Task: estimate the r2SCAN result for Au3KTl4 in #123.
Answer: B0 39 GPa

Q: What does r2SCAN give for the (20-25) face of Ni2Si3 in #194 (spin-unpolarized)?
A: The surface energy is 1.73 J/m^2.